Relaxed structures from a DFT study of interstitial H in amorphous In-Sn-Zn oxide (In:Sn:Zn = 1:1:1)

They can include metastable forms and reference structures, such as a clean host or a free molecule. Learned potentials proposed many of the starting structures, and made any amorphous part.

A periodic cell (HIn20O90Sn20Zn20, charge -1), relaxed in r2SCAN:
151
Lattice="12.3963 0 0 0 12.3963 0 0 0 12.3963" pbc="T T T"
O 7.328 1.254 0.032
Sn 9.006 8.131 0.075
Sn 5.562 8.708 0.326
O 1.656 2.3 0.363
O 9.144 6.227 0.591
O 0.526 7.385 0.574
O 7.634 9.524 0.62
O 4.338 1.731 0.668
O 6.613 4.273 0.65
O 11.872 4.999 0.691
O 5.172 10.577 0.682
In 7.866 11.614 1.002
Zn 6.097 2.472 1.107
Zn 10.015 4.375 1.056
O 12.141 10.172 1.088
Sn 1.19 4.11 1.334
O 3.022 11.83 1.288
In 2.491 7.664 1.441
O 9.559 2.356 1.517
In 7.391 5.758 1.728
Zn 1.39 10.907 1.656
O 9.961 11.827 1.671
Zn 11.572 6.791 1.925
O 4.588 7.837 1.905
O 10.013 8.361 1.92
In 2.792 1.347 2.193
In 11.249 1.28 2.175
O 1.894 5.845 2.312
O 12.307 3.072 2.528
O 0.867 0.241 2.598
O 2.671 3.368 2.607
In 4.53 11.023 2.639
O 6.536 11.89 2.582
O 2.257 9.371 2.672
In 10.719 10.191 2.712
O 8.886 4.734 2.895
O 7.026 7.432 2.855
O 6.401 2.524 2.978
Zn 8.339 2.892 3.017
Zn 8.66 8.277 3.423
O 4.974 5.333 3.585
O 4.182 0.502 3.707
O 11.372 6.389 3.727
Sn 2.982 4.984 3.798
Sn 5.233 7.372 3.769
O 8.983 10.153 3.946
Sn 6.423 0.853 4.057
O 4.785 9.544 4.134
O 8.449 1.357 4.224
O 11.172 0.829 4.255
O 12.003 10.461 4.276
Zn 0.188 3.228 4.406
O 3.259 7.156 4.373
Sn 0.59 12.268 4.569
In 9.786 5.461 4.747
Sn 2.612 9.058 4.679
O 1.246 4.854 4.878
H 7.25 4.165 5.015
O 1.389 1.675 5.143
O 10.626 3.509 5.123
O 8.933 7.369 5.053
O 2.237 11.005 5.068
Zn 0.266 6.537 5.165
O 3.554 3.685 5.342
In 5.608 4.021 5.399
Zn 3.474 1.523 5.46
O 0.861 8.361 5.504
O 6.855 11.771 5.515
Sn 9.857 1.576 5.662
O 5.513 1.776 5.654
O 5.818 7.207 5.691
Sn 8.754 10.604 5.839
In 5.512 10.171 6.103
Sn 12.126 9.867 6.255
O 7.378 9.327 6.461
O 0.077 11.851 6.485
Zn 2.291 4.58 6.623
O 8.418 5.397 6.582
O 11.513 5.837 6.638
Sn 7.704 7.293 6.635
O 3.686 9.193 6.552
O 9.37 12.238 6.748
O 8.206 2.168 6.831
O 10.273 9.612 6.797
Zn 11.59 3.813 6.941
O 11.174 1.863 7.147
Zn 2.672 10.901 7.123
O 2.86 0.529 7.175
O 2.321 6.408 7.206
In 6.575 0.874 7.269
In 0.815 1.343 7.316
In 4.332 7.056 7.343
O 5.024 4.927 7.351
O 1.078 3.466 7.623
O 1.056 9.797 7.814
O 5.397 11.438 7.845
In 8.39 3.834 7.886
O 9.126 7.518 8.129
O 6.335 7.466 8.19
O 10.313 4.24 8.409
Sn 10.651 6.257 8.393
O 5.205 2.077 8.451
In 1.364 7.727 8.627
O 11.618 8.015 8.727
In 9.573 0.01 8.92
In 3.863 0.476 9.031
O 8.505 10.446 8.956
Sn 5.197 4.021 9.127
O 0.573 0.537 9.214
O 7.451 0.473 9.182
O 3.439 7.756 9.199
Sn 9.935 9.105 9.298
O 2.877 10.982 9.347
Zn 1.335 4.212 9.385
O 7.221 4.344 9.45
O 11.101 10.871 9.498
Sn 0.802 10.937 9.581
In 6.558 10.879 9.564
O 3.267 4.093 9.832
O 9.918 1.73 9.995
O 1.264 6.085 10.075
Sn 6.593 7.334 10.144
Zn 10.694 3.74 10.28
O 5.248 5.84 10.253
O 10.792 5.848 10.343
Zn 3.408 9.339 10.323
O 8.457 8.005 10.5
O 1.215 9.146 10.46
O 2.759 1.391 10.616
Zn 6.44 1.358 10.614
O 0.17 3.214 10.553
O 5.7 9.166 10.563
O 5.206 12.195 10.611
In 3.26 6.225 10.806
O 5.428 3.015 10.953
Sn 0.69 1.373 11.123
Zn 7.398 4.215 11.356
O 10.509 9.142 11.446
Zn 12.283 6.069 11.481
O 0.674 11.731 11.492
O 9.079 11.963 11.57
Sn 3.487 2.962 11.662
O 9.265 3.668 11.663
Sn 9.334 1.642 11.941
O 3.568 8.079 11.968
Zn 0.061 8.9 11.956
In 10.999 11.336 12.079
O 6.66 7.126 12.233
Zn 4.234 12.181 12.23
O 11.375 1.148 12.351
O 2.751 4.727 12.366

A periodic cell (HIn20O90Sn20Zn20, charge -1), relaxed in HSE06:
151
Lattice="12.3963 0 0 0 12.3963 0 0 0 12.3963" pbc="T T T"
O 7.345 1.256 0.013
Sn 9.007 8.152 0.08
Sn 5.542 8.703 0.327
O 1.656 2.293 0.353
O 6.63 4.282 0.634
O 9.143 6.253 0.584
O 0.533 7.391 0.578
O 7.639 9.525 0.633
O 4.33 1.728 0.658
O 11.896 4.993 0.706
O 5.173 10.561 0.699
Zn 10.022 4.372 1.02
In 7.897 11.607 1.026
Zn 6.099 2.477 1.084
O 12.149 10.19 1.095
Sn 1.206 4.091 1.332
O 3.04 11.82 1.32
In 2.496 7.647 1.45
O 9.578 2.347 1.507
In 7.4 5.767 1.701
Zn 1.403 10.893 1.724
O 9.978 11.834 1.7
Zn 11.584 6.784 1.933
O 4.587 7.835 1.909
O 10.009 8.375 1.921
In 2.804 1.339 2.192
In 11.264 1.285 2.179
O 1.918 5.822 2.297
O 12.326 3.064 2.525
O 0.881 0.249 2.618
O 2.674 3.355 2.61
In 4.572 11.048 2.65
O 6.56 11.91 2.582
O 2.224 9.327 2.683
In 10.721 10.188 2.714
O 8.874 4.736 2.871
O 7.011 7.4 2.866
O 6.419 2.503 2.954
Zn 8.347 2.884 2.994
Zn 8.631 8.296 3.415
O 4.949 5.336 3.62
O 4.201 0.511 3.703
O 11.356 6.381 3.737
Sn 2.972 4.971 3.8
Sn 5.22 7.367 3.773
O 8.981 10.165 3.943
Sn 6.438 0.868 4.064
O 4.784 9.559 4.122
O 8.453 1.378 4.246
O 11.184 0.874 4.263
O 11.983 10.5 4.274
Zn 0.169 3.232 4.406
O 3.256 7.171 4.364
Sn 0.584 12.288 4.579
In 9.745 5.468 4.703
Sn 2.613 9.061 4.677
O 1.241 4.866 4.867
H 7.22 4.121 5.038
O 8.928 7.384 5.042
O 10.604 3.542 5.141
O 2.215 10.998 5.057
O 1.385 1.677 5.156
Zn 0.239 6.546 5.18
O 3.538 3.696 5.353
In 5.578 4.028 5.421
Zn 3.474 1.524 5.468
O 0.85 8.384 5.476
O 6.858 11.779 5.507
Sn 9.856 1.59 5.672
O 5.519 1.777 5.653
O 5.818 7.246 5.694
Sn 8.768 10.612 5.828
In 5.522 10.175 6.087
Sn 12.132 9.883 6.237
O 8.383 5.424 6.525
O 3.695 9.212 6.532
O 7.39 9.35 6.46
O 0.094 11.852 6.486
Zn 2.256 4.605 6.622
Sn 7.714 7.323 6.629
O 11.581 5.853 6.723
O 9.382 12.234 6.742
O 10.286 9.617 6.755
O 8.216 2.151 6.861
Zn 11.57 3.832 6.962
O 11.187 1.877 7.126
Zn 2.659 10.9 7.116
O 2.856 0.532 7.179
O 2.341 6.434 7.209
In 6.564 0.878 7.271
In 0.816 1.354 7.319
O 5.036 4.929 7.367
In 4.346 7.063 7.351
O 1.074 3.469 7.631
In 8.341 3.877 7.814
O 1.034 9.78 7.81
O 5.402 11.433 7.828
O 9.139 7.519 8.125
O 6.352 7.47 8.192
O 10.243 4.262 8.392
Sn 10.655 6.263 8.425
O 5.191 2.064 8.457
In 1.363 7.721 8.635
O 11.605 8.012 8.794
In 9.557 12.381 8.915
In 3.845 0.471 9.032
O 8.503 10.429 8.993
Sn 5.195 4.006 9.13
O 7.444 0.45 9.173
O 0.577 0.53 9.204
O 3.443 7.754 9.2
Sn 9.934 9.1 9.328
O 2.852 10.985 9.331
Zn 1.343 4.205 9.399
O 7.208 4.26 9.427
In 6.542 10.879 9.542
O 11.092 10.859 9.475
Sn 0.781 10.934 9.561
O 3.28 4.1 9.833
O 9.938 1.669 10.014
O 1.295 6.089 10.081
Sn 6.587 7.362 10.146
Zn 10.68 3.694 10.233
O 5.275 5.845 10.238
O 10.834 5.795 10.339
Zn 3.37 9.334 10.32
O 0.163 3.189 10.537
O 8.464 7.981 10.509
O 1.213 9.159 10.456
Zn 6.43 1.343 10.608
O 2.742 1.404 10.6
O 5.709 9.177 10.564
O 5.187 12.184 10.6
In 3.287 6.216 10.798
O 5.408 3.004 10.953
Sn 0.685 1.364 11.112
Zn 7.412 4.192 11.336
Zn 12.311 6.051 11.488
O 10.502 9.151 11.456
O 0.65 11.731 11.462
O 9.274 3.639 11.649
O 9.096 11.952 11.621
Sn 3.48 2.95 11.654
Sn 9.347 1.624 11.947
O 3.572 8.061 11.975
Zn 0.068 8.913 11.967
In 11.014 11.349 12.107
O 6.641 7.146 12.224
Zn 4.252 12.174 12.248
O 11.388 1.143 12.362
O 2.749 4.705 12.351

A periodic cell (HIn20O90Sn20Zn20, charge -1), relaxed in r2SCAN:
151
Lattice="12.3963 0 0 0 12.3963 0 0 0 12.3963" pbc="T T T"
Sn 8.964 8.296 0.038
O 7.327 1.307 0.09
Sn 5.576 8.74 0.194
O 1.651 2.262 0.348
O 9.17 6.3 0.326
O 6.981 4.386 0.554
O 0.626 7.383 0.571
O 7.532 9.649 0.559
O 4.369 1.768 0.675
O 11.956 5.026 0.726
O 5.055 10.546 0.709
Zn 6.128 2.716 0.97
Zn 10.191 4.276 1.083
In 7.849 11.682 1.067
O 12.142 10.204 1.226
Sn 1.251 4.065 1.309
In 2.576 7.675 1.391
O 3.022 11.892 1.369
O 9.589 2.333 1.512
In 7.571 5.891 1.74
O 4.648 7.762 1.807
Zn 1.385 10.951 1.759
O 9.944 11.857 1.778
O 9.713 8.45 1.989
Zn 12.116 6.612 2.116
In 11.257 1.275 2.203
In 2.854 1.381 2.24
O 1.871 5.839 2.302
O 12.292 3.122 2.521
O 0.871 0.322 2.645
O 2.677 3.379 2.629
O 2.293 9.385 2.617
O 6.531 11.956 2.649
In 4.563 11.068 2.666
O 9.084 4.789 2.814
In 10.63 10.15 2.779
O 6.421 2.659 2.886
Zn 8.342 2.977 2.888
O 7.007 7.442 2.933
Zn 8.566 8.354 3.638
O 4.96 5.307 3.697
Sn 5.164 7.383 3.713
O 4.249 0.584 3.8
Sn 2.93 4.985 3.848
O 11.58 6.608 3.859
Sn 6.414 1.023 4.045
O 4.729 9.57 4.123
O 8.415 1.538 4.225
O 9.035 10.156 4.187
O 11.194 1.017 4.316
O 3.173 7.189 4.269
O 11.938 10.6 4.296
Zn 0.211 3.224 4.416
In 10.033 5.515 4.636
Sn 2.575 9.114 4.619
Sn 0.549 12.358 4.614
O 1.232 4.844 4.945
O 2.185 11.065 5.033
O 8.779 7.071 5.069
O 1.407 1.726 5.181
O 10.668 3.576 5.178
O 3.529 3.657 5.333
O 0.815 8.475 5.396
Zn 3.547 1.624 5.486
Zn 0.418 6.556 5.529
O 5.655 2.08 5.642
In 5.533 4.298 5.599
O 6.822 11.916 5.604
Sn 9.787 1.724 5.673
O 5.546 7.149 5.657
O 7.221 9.209 6.052
In 5.444 10.262 6.105
Sn 8.622 10.644 6.075
Sn 12.095 9.92 6.205
O 7.328 5.104 6.389
Sn 7.414 7.194 6.53
O 3.607 9.267 6.52
O 0.09 11.897 6.571
O 9.561 12.3 6.629
O 11.308 5.893 6.714
Zn 2.419 4.623 6.764
O 10.271 9.591 6.832
O 8.268 2.231 6.997
Zn 11.512 3.919 7.026
O 1.962 6.55 7.099
Zn 2.535 10.907 7.095
O 2.875 0.52 7.155
O 11.247 1.898 7.18
In 6.57 1.001 7.288
In 0.973 1.466 7.326
In 4.094 7.189 7.326
O 4.424 5.021 7.4
O 1.035 3.562 7.64
O 0.929 9.728 7.826
O 8.905 7.487 7.91
O 5.42 11.477 7.881
In 7.846 3.972 8.146
O 6.149 7.593 8.109
O 9.91 4.222 8.246
O 8.283 10.466 8.321
O 5.041 1.993 8.417
In 10.601 0.324 8.463
Sn 10.319 6.207 8.505
In 1.138 7.676 8.742
O 11.353 7.935 8.876
Sn 9.771 9.226 8.927
In 3.881 0.362 9.034
Sn 5.193 3.996 9.096
O 0.381 0.47 9.156
O 3.267 7.732 9.164
O 7.38 0.578 9.317
O 2.794 10.932 9.302
O 11.018 10.839 9.378
H 8.318 0.891 9.455
Zn 1.291 4.222 9.453
In 6.619 10.836 9.549
Sn 0.738 10.827 9.597
O 8.05 5.687 9.722
O 3.241 4.022 9.825
O 9.755 1.595 9.884
Zn 10.664 3.549 10.029
Sn 6.765 7.25 9.987
O 10.997 5.54 10.227
O 5.27 5.84 10.181
O 1.298 6.053 10.158
Zn 3.499 9.311 10.229
O 0.127 3.044 10.429
O 8.438 8.495 10.361
O 1.109 9.074 10.492
O 5.656 9.163 10.47
O 2.714 1.279 10.613
O 5.213 12.125 10.643
Zn 6.317 1.365 10.781
In 3.316 6.2 10.774
O 5.395 3.032 10.968
Sn 0.684 1.29 11.15
Zn 8.13 4.943 11.474
Zn 12.269 6.076 11.504
O 0.607 11.661 11.466
Sn 3.464 2.91 11.612
O 9.522 3.587 11.64
O 10.547 9.255 11.626
O 9.027 11.961 11.664
Sn 9.319 1.611 11.931
O 3.602 8.075 11.902
O 6.803 7.244 12.116
Zn 0.018 8.92 12.079
In 10.936 11.306 12.197
O 11.358 1.106 12.337
Zn 4.229 12.174 12.269
O 2.776 4.681 12.366

A periodic cell (HIn20O90Sn20Zn20, charge -1), relaxed in HSE06:
151
Lattice="12.3963 0 0 0 12.3963 0 0 0 12.3963" pbc="T T T"
Sn 8.952 8.35 0.026
O 7.346 1.315 0.064
Sn 5.561 8.74 0.171
O 1.656 2.251 0.342
O 9.172 6.378 0.318
O 7.512 9.683 0.525
O 7.027 4.412 0.568
O 0.647 7.389 0.574
O 4.367 1.77 0.661
O 11.995 5.017 0.724
O 5.021 10.521 0.713
Zn 6.151 2.735 0.942
Zn 10.276 4.188 1.143
In 7.875 11.695 1.073
O 12.149 10.222 1.249
Sn 1.273 4.043 1.299
In 2.59 7.67 1.394
O 3.039 11.889 1.403
O 9.596 2.289 1.525
In 7.642 5.905 1.743
O 4.653 7.77 1.808
Zn 1.398 10.943 1.817
O 9.952 11.855 1.802
O 9.655 8.507 1.991
Zn 12.168 6.582 2.122
In 11.269 1.254 2.216
In 2.879 1.377 2.235
O 1.899 5.818 2.288
O 12.277 3.124 2.498
O 2.66 3.359 2.644
O 2.274 9.351 2.63
O 6.547 11.971 2.64
O 0.877 0.328 2.667
In 4.597 11.076 2.667
O 9.126 4.778 2.808
In 10.623 10.15 2.795
O 6.434 2.636 2.862
Zn 8.347 2.973 2.887
O 6.996 7.405 2.945
O 4.933 5.301 3.732
Sn 5.153 7.367 3.708
Zn 8.536 8.367 3.653
O 4.268 0.589 3.797
Sn 2.922 4.972 3.851
O 11.584 6.599 3.853
Sn 6.418 1.032 4.044
O 4.722 9.584 4.114
O 8.407 1.552 4.247
O 9.033 10.161 4.211
O 11.192 1.024 4.325
O 3.172 7.195 4.262
O 11.923 10.61 4.305
Zn 0.201 3.215 4.404
In 10.046 5.52 4.639
Sn 2.577 9.114 4.62
Sn 0.541 12.359 4.625
O 1.23 4.846 4.932
O 2.167 11.056 5.028
O 8.762 7.047 5.064
O 1.387 1.719 5.192
O 10.657 3.577 5.186
O 3.513 3.655 5.341
O 0.814 8.491 5.393
Zn 3.537 1.623 5.488
Zn 0.415 6.564 5.535
O 5.659 2.089 5.634
In 5.505 4.295 5.626
O 6.813 11.923 5.602
Sn 9.78 1.721 5.684
O 5.539 7.183 5.653
O 7.223 9.213 6.055
In 5.448 10.255 6.088
Sn 8.619 10.65 6.085
Sn 12.096 9.924 6.203
O 7.29 5.114 6.393
Sn 7.404 7.194 6.525
O 3.612 9.273 6.505
O 0.093 11.89 6.567
O 9.548 12.303 6.641
O 11.296 5.891 6.718
Zn 2.398 4.63 6.764
O 10.273 9.599 6.82
O 8.26 2.235 7
Zn 11.493 3.916 7.034
O 1.954 6.562 7.104
Zn 2.525 10.907 7.091
O 2.859 0.531 7.162
O 11.233 1.888 7.183
In 6.562 1.01 7.282
In 0.958 1.465 7.329
In 4.093 7.188 7.327
O 4.411 5.027 7.404
O 1.021 3.555 7.643
O 0.915 9.725 7.824
O 8.905 7.479 7.893
O 5.405 11.472 7.858
In 7.833 3.982 8.132
O 6.155 7.58 8.11
O 9.891 4.232 8.254
O 8.268 10.451 8.307
O 5.045 1.981 8.426
In 10.591 0.329 8.474
Sn 10.312 6.208 8.502
In 1.134 7.679 8.749
O 11.338 7.932 8.867
Sn 9.763 9.222 8.896
In 3.869 0.362 9.029
Sn 5.204 3.998 9.1
O 0.366 0.464 9.151
O 3.26 7.731 9.154
O 7.374 0.554 9.304
O 11.006 10.831 9.339
O 2.769 10.941 9.295
H 8.302 0.867 9.453
Zn 1.301 4.21 9.459
In 6.59 10.83 9.512
Sn 0.716 10.824 9.584
O 8.054 5.695 9.73
O 3.254 4.016 9.822
O 9.744 1.589 9.895
Zn 10.666 3.552 10.036
Sn 6.774 7.246 9.983
O 11.018 5.54 10.203
O 5.268 5.845 10.166
O 1.316 6.052 10.155
Zn 3.493 9.31 10.21
O 8.452 8.502 10.344
O 0.131 3.026 10.424
O 1.088 9.082 10.482
O 5.65 9.173 10.452
O 2.702 1.287 10.601
O 5.197 12.12 10.629
Zn 6.312 1.355 10.767
In 3.326 6.197 10.763
O 5.391 3.029 10.968
Sn 0.683 1.284 11.148
O 0.585 11.664 11.442
Zn 8.205 4.973 11.494
Zn 12.283 6.067 11.5
Sn 3.467 2.898 11.597
O 9.567 3.583 11.678
O 10.549 9.286 11.659
O 9.061 11.978 11.7
Sn 9.336 1.611 11.935
O 3.604 8.057 11.9
O 6.789 7.273 12.086
Zn 0.023 8.933 12.1
In 10.952 11.316 12.233
O 11.373 1.109 12.348
Zn 4.24 12.169 12.279
O 2.779 4.653 12.354
